PBEsol run on Co2AgSb4 [C2/m] finished: V/N = 19.6 Å3/atom
r2SCAN run on rhombohedral LaFe2Si [R3m, rhombohedral], neutral Si vacancy (VSi), 32-atom supercell finished: density of states within about 0.4 eV of the Fermi energy = 0.721 states/eV per atom, spin polarisation in the vicinity of the Fermi level = -28.23 %, largest atomic spin magnetic moment = 2.551 μ_B
r2SCAN run on monoclinic BaPd5Au7 [C2, monoclinic] finished: density of states within about 0.4 eV of the Fermi energy = 0.455 states/eV per atom
SCAN+rVV10 run on monoclinic NbSn2PtTe4Se4 [P2/m, monoclinic] finished: density of states within about 0.4 eV of the Fermi energy = 0.461 states/eV per atom
BLYP run on D019 Ni3In (remark: doubtful: the average over energy may be far from the value at the Fermi level itself, and can even change the other way) finished: spin polarisation in the vicinity of the Fermi level = -19.38 %
HSE06 run on hexagonal TiV2(10-10) [P63/mmc, hexagonal], 13.0 Å thick finished: calculated E_g = 0.00 eV
PBEsol run on TiVO3 [R32] finished: largest atomic spin magnetic moment = 1.391 μ_B
TM run on triclinic AgSbS2 [P-1, triclinic], substitutional Mn impurity at the Ag site (MnAg) (2-fold site), 1 in every 8 substituted (remark: doubtful: it includes the strain energy of another functional's geometry) finished: ΔE_sub = 0.16 eV